First-principles data

| crystal | symmetry | functional | electronic DOS at the Fermi energy [per eV per atom] |
|---|---|---|---|
| Rb4MnS4 | P42/nmc | r²SCAN+rVV10 | 0.13 |
| AlCo8Y3 | #160 | r2SCAN | 0.97 |
| Ti6RhP2 | P-62m | r2SCAN | 0.89 |
| InSn2 | #139 | r2SCAN | 0.46 |